orthorhombic Mn2FeCo (Pmmm), (001)-plane biaxial strain: +1.5% by MEAM (force field) (remark: doubtful: it relaxed to a cell whose proportions differ from the given one's by over 8%) → E_strain 4.748 meV atom⁻¹, mean in-plane normal stress in the tension-positive convention 4.159 GPa
YGaAl2N4 (P3m1) by PET-OMat-S+D3(BJ) (machine-learned potential) → mean atomic volume 12.4 A^3/atom
rhombohedral Zr3N2 (R3m) by r2SCAN+rVV10 → calculated energy gap 0.00 eV
Bi2Te3, sheet by HSE06 → calculated Eg^dir 1.722 eV